{"compound": "amorphous InGaZnO4 (cooled at 3 K/ps)", "system": "In atom (bonded to 5 O and 1 H; to 6 O without the defect; 2.01 Å from the defect) at interstitial H (charge -1; as H on metal; nearest metals Zn at 1.8 Å, In at 2.0 Å, In at 2.4 Å, Ga at 2.7 Å and Ga at 2.7 Å)", "method": "r2SCAN meta-GGA", "remark": "not checked against measurements; a learned potential made the glass; usually not the lowest form at this charge; without the cell's charged background, about 0.2 eV higher per unit of positive charge; with the core hole its sign may differ", "In 1s binding energy shift without final-state effects, relative to the In average in the defect-free film [eV]": 0.07, "initial-state indium 1s core-electron binding energy minus that of the same atom without the defect [eV]": -0.31}